{"compound": "InGaZnO4 in the amorphous state", "system": "Zn atom (bonded to 4 O; 3.81 Å from the defect) at an O vacancy holding one H (charge -1; as H on metal; the missing O was bonded to 2 Ga and 1 Zn; nearest metals Ga at 1.4 Å, Zn at 1.9 Å, Ga at 2.3 Å, Ga at 3.0 Å and Zn at 3.4 Å)", "method": "r²SCAN", "remark": "not checked against measurements; a learned potential made the glass; it may ionize in a larger cell; metals trap two of the electrons, and in HSE06 such forms are almost never as stable as charge +1; without the cell's charged background, about 0.2 eV higher per unit of positive charge; with the core hole its sign may differ", "initial-state Zn 1s core-level binding energy shift relative to the Zn average in the defect-free film [eV]": -0.07, "Zn 1s binding energy shift without final-state effects, relative to the same atom in the absence of the defect [eV]": -0.24}
{"compound": "amorphous In-Zn oxide (In:Zn = 1:2)", "system": "In atom (bonded to 6 O; 3.86 Å from the defect) at interstitial H (charge -1; as a hydroxyl; nearest metals Zn at 2.5 Å, Zn at 2.6 Å, Zn at 2.6 Å, In at 2.7 Å and In at 2.7 Å)", "method": "r²SCAN", "remark": "such values missed their lab check, which had only other elements; a learned potential made the glass; it may ionize in a larger cell; metals trap two of the electrons, and in HSE06 such forms are almost never as stable as charge +1; includes a lasting rearrangement of the glass", "¹¹⁵In quadrupolar coupling constant C_Q [MHz]": 116, "electric field gradient asymmetry parameter": 0.50}
{"compound": "a regular As-As bond with added H and OH near the interface of Al2O3 on As-terminated In0.5Ga0.5As(001)", "system": "1.2 Å into the In0.5Ga0.5As from interface 1, the upper As-terminated (001) face of In0.5Ga0.5As against Al2O3", "method": "TASK", "remark": "one site in one model; one charge is only metastable; a lower structure may be missing; includes a wider rearrangement of the stack; the same calculation in HSE06 missed its lab check", "0/-1 trap level above the In0.5Ga0.5As valence band edge [eV]": 2.15, "0/-2 trap level above the In0.5Ga0.5As valence band edge [eV]": 1.15}
{"compound": "Al2O3/Ga-terminated GaSb(001)", "system": "Ga atom (bonded to 2 O at 1.95 Å and 1 Sb at 2.61 Å; 0.4 Å into the GaSb from the interface) in a stack", "method": "r2SCAN ΔSCF on HSE06 geometries", "remark": "atoms' shifts narrowly missed their lab check; one small model of the interface", "Ga 2p binding energy shift relative to the average inside the GaSb layer [eV]": 0.76}
{"compound": "shorted FeCAP made of (001)-oriented Pca21 ZrO2 and Mo(110) electrodes", "system": "8 cation planes thick, bcc Mo strained to fit the film, abrupt single-domain model, polarization counted from cubic fluorite, with 1/2 O removed and 1/2 N added for each outermost cation at its top interface, polarized away from the top interface", "method": "r2SCAN+rVV10", "remark": "not checked against measurements", "polarisation perpendicular to the film for its central atomic structure at E = 0, relative to Fm-3m fluorite [μC/cm²]": 55.0, "electric displacement at the centre of the film [μC/cm²]": 55.2, "mid-film strain along the film normal, referenced to bulk with identical in-plane lattice constants [%]": -0.2, "mean bulk cation–anion polar displacement along the out-of-plane direction [Å]": 0.29}
{"compound": "Si-rich hydrogenated amorphous silicon nitride (a-SiN:H, 13 at.% H, Si52N56H16 supercell)", "system": "reaction Si-Si + H2 → Si-H + H-Si of one molecule with one Si-Si bond, one 2.37-Å bond chosen because its product lies low, the Si under attack bonded to 3 N and 1 Si, the departing Si to 3 N and 1 Si at 98°, 98° and 117° to that bond", "method": "rev-vdW-DF2 on r2SCAN+rVV10 geometries", "remark": "barely checked against measurements; the glass is a bond-switching model; probably about 0.2 eV too low, to judge by coupled cluster on molecules; the highest of 2 saddles", "energy of the transition state with respect to the separated reactants (free molecule and glass) [eV]": 3.00, "transition-state energy above the molecule's lowest state beside the bond [eV]": 3.07}
{"compound": "cubic OsSi", "space_group": "No. 221", "method": "RPBE on rescaled r2SCAN geometries", "remark": "not checked against measurements", "area-normalized bulk ballistic conductance G_bal/A along [100] at 300 K [×10¹⁵ S/m²]": 0.456}
{"compound": "Al(CH3)2 adsorbed on the mixed aluminum/rhodium-terminated (110) face of RhAl already covered with 3.0 PF3 species per square nanometer", "system": "surface cell area 1.01 nm²", "method": "RPBE//rev-vdW-DF2", "remark": "the same calculation in rev-vdW-DF2 missed its lab check on clean surfaces", "formation energy, ΔE_form, using solid Al, CH4 gas and H2 gas as references [eV]": 0.83, "change in E_ads with respect to the pristine surface (positive = less strongly bound) [eV]": 0.21}
{"compound": "Al on Si's site near the interface of Si3N4 on the polar faces of Al0.25Ga0.75N", "system": "2.6 Å into the amorphous Si3N4 from interface 1, the metal face, (0001), of Al0.25Ga0.75N against Si3N4, at a site bonded to 4 N", "method": "HISS", "remark": "one site in one model; involves a charge at which the stack's own anions bond to each other; the defect moves or rebonds away from this site; not converged with the cell's size; the same calculation in HSE06 missed its lab check", "U_eff = E(q+1) + E(q−1) − 2E(q) at q = +1 [eV]": 0.60, "U_eff = E(q+1) + E(q−1) − 2E(q) at q = 0 [eV]": -0.63}
{"compound": "amorphous In-Ga-Zn-O (In:Ga:Zn = 1:3:6)", "system": "O atom (of a hydroxyl; neighbours Ga at 1.89 Å (which has 4 O), Zn at 2.10 Å (5 O), Zn at 2.21 Å (4 O); H at 0.977 Å; 0.98 Å from the defect) at interstitial H (charge +1; as a hydroxyl; nearest metals Zn at 2.3 Å, Ga at 2.5 Å, Ga at 2.6 Å, Zn at 2.7 Å and Ga at 3.1 Å)", "method": "LAK ΔSCF on r2SCAN geometries", "remark": "a learned potential made the glass; without the cell's charged background, about 0.2 eV higher per unit of positive charge", "O 1s XPS binding energy shift vs. the mean over O atoms in the defect-free film [eV]": 2.34}
{"compound": "reaction of the OH⁻ anion with GeH2(SiH3)–SiH3 (model compound for SiGe) that cleaves the Ge–Si linkage in water", "system": "direct mechanism with no adduct intermediate, 2 additional explicit waters, etchant concentration 1 mol/L", "method": "r2SCAN-D4/SMD//B3LYP-D4", "remark": "this method missed its lab check; the change with temperature is unreliable; ωB97M-V's barriers for Ge and SiGe are far above those from measured etch rates", "log₁₀(k_TST/s⁻¹) per bond (80 °C, [etchant] = 1 M)": -3.6}
{"compound": "a Si vacancy near the interface of Al2O3 on 4H-SiC(0001)", "system": "0.8 Å into the 4H-SiC from interface 1, the Si face, (0001), of 4H-SiC against Al2O3, at a site bonded to 3 C + 1 O", "method": "HISS", "remark": "one site in one model; the defect moves or rebonds away from this site; includes a wider rearrangement of the stack; not converged with the cell's size; the same calculation in HSE06 missed its lab check", "U_eff = E(q+1) + E(q−1) − 2E(q) at q = -3 [eV]": 0.20}
{"compound": "aqueous cleavage of the Si-N bond of Si(OSi(OH)3)(OH)2-NHSiH3 (a cluster model of nitride with silica on it) by H3PO4 with H3O⁺", "system": "3 additional explicit water molecules, 1 M preassociated etchant, associative pathway", "method": "PBE0-D3(BJ)/SMD//B3LYP-D4", "remark": "this method missed its lab check; the change with temperature is unreliable; ωB97M-V's Si-N barriers are far below those from measured etch rates", "lg(k/s⁻¹) per bond from Eyring theory at 80 °C and c(preassociated etchant) = 1 mol/L": 7.6, "lg(k/s⁻¹) per bond from Eyring theory at 160 °C and c(preassociated etchant) = 1 mol/L": 6.1}
{"compound": "GaAlSb2", "space_group": "P-4m2", "system": "F on Sb's site, an ordered alloy", "method": "DD-RSH-CAM", "remark": "this charge state isn't settled", "F–Al nearest-neighbour bond length for charge +2 [Å]": 1.88, "distance of the F atom from the lattice site, charge +2 [Å]": 1.13, "F–Al nearest-neighbour bond length for charge 0 [Å]": 1.87, "distance of the F atom from the lattice site, charge 0 [Å]": 1.42, "F–Al nearest-neighbour bond length for charge -2 [Å]": 1.78, "distance of the F atom from the lattice site, charge -2 [Å]": 1.39}
{"compound": "hexagonal Ru", "space_group": "No. 194", "system": "interstitial-interstitial N–O complex, supercell, N_sites = 96", "method": "r²SCAN", "remark": "not checked against measurements", "E_b of the most stable configuration found (E_b > 0 for attraction) [eV]": 0.017}
{"compound": "Si0.5Ge0.5(100)-(2×1), with one H on each dimer atom", "system": "band of the scissor of CH2 bonded to C and N (mixed with the antisymmetric deformation of CH3 bonded to C; 2 modes per cell) at the reacting site after the step Si-H* + Hf(NEtMe)4 → Si-Hf(NEtMe)3* + HNEtMe, 1.2 nm² cell", "method": "r2SCAN+rVV10", "remark": "one random arrangement of the alloy; the product may have lower forms", "weight of the assigned motion in the band [%]": 48}
{"compound": "monoclinic Ga2O3", "system": "substitutional Li impurity at the Ga site neighboring a substitutional Sn impurity at the Ga site, charge 0, spin 1/2, on the Ga site with 6 O at a mean 2.00 Å and the Ga site with 6 O at a mean 2.00 Å, about C1 symmetry, nucleus: Sn with 6 O at 1.96 to 2.14 Å, part of the defect, 4.79 Å from the atom with the most spin", "method": "r2SCAN on HSE06 geometries", "remark": "the isotropic part lacks core polarization", "isotropic component of the tin-119 hyperfine tensor [MHz]": 4.13, "A_dip(¹¹⁹Sn) (A∥ = A_iso + 2A_dip) [MHz]": -0.24}
{"compound": "GaSb (F-43m) with Zn on 1.56% of the Ga sites (2.7×10²⁰ cm⁻³)", "system": "periodic array of neutral dopants, at the undoped r2SCAN+rVV10 lattice, no spin-orbit coupling", "method": "LAK on r2SCAN geometries", "remark": "not checked against measurements", "calculated E_g (undoped host) [eV]": 0.761}
{"compound": "layered hexagonal (held flat) AlN with Sr on 4.17% of the cation sites and Ti on 4.17% of the cation sites", "system": "stress-free, one quasi-random Al44Sr2Ti2N48 cell", "method": "DFT-LDA", "remark": "not checked against measurements", "energy difference from the wurtzite phase, E − E_wurtzite [meV per formula unit]": 194.1}
{"compound": "CH3NCH2 adsorbed on Al-terminated Al3Ta(110) precovered with 8.6 O per nm²", "system": "surface cell area 1.4 nm²", "method": "RPBE//rev-vdW-DF2", "remark": "the same calculation in rev-vdW-DF2 missed its lab check on clean surfaces; the surface itself rearranges; the layer has a lower arrangement that the search missed; the search may have missed a lower arrangement of the layer", "adsorption energy E_ads (negative = bound) [eV]": -1.09}
{"compound": "a single Si adatom on Rh(100)", "method": "GGA-PBEsol", "remark": "the same calculation in r2SCAN+rVV10 missed its lab check on barriers", "minimum activation energy for surface diffusion by hopping [eV]": 1.362, "activation energy for adatom exchange with a surface atom [eV]": 1.099}
{"compound": "cubic BN (F-43m) with Si at 6.25% of the B positions and a dopant density of 5.3 × 10²¹ /cm³", "system": "periodic dopants in charge state q = 0, undoped lattice parameters from r2SCAN, w/o SOC", "method": "r²SCAN", "remark": "the same calculation in HSE06 missed its lab check", "calculated carrier-induced bandgap shift at matched electron density (undoped host, uniform neutralising background) [eV]": -0.047, "conductivity effective mass of the undoped host with an equal electron concentration in jellium [m_e]": 0.478, "intraband plasma frequency of the pure host at equal electron doping with a homogeneous neutralizing background [eV]": 3.91}
{"compound": "SiBr2 adsorbed on the ScSi (010) face terminated by scandium and silicon (c axis shortest, b axis longest)", "method": "rev-vdW-DF2", "ΔE_ZPE,ads [eV]": 0.01, "net Bader charge of the adsorbate [e]": -1.46, "work-function difference between the surface with and without the adsorbate, one adsorbate per 1.16 nm² [eV]": 0.97, "top harmonic vibrational frequency of the adsorbed species [cm⁻¹]": 243}
{"compound": "α-quartz SiO2(10-10) with 7.6 vicinal silanols per nm², after adsorbing 4.6 HCl per nm²", "system": "reaction HCl(g) → HCl(surface, split or whole), 1.31 nm² surface cell", "method": "(RPA+rSE)@PBEsol//r2SCAN+rVV10", "remark": "not checked against measurements", "avg. reaction energy, zero to current coverage [eV]": -0.37}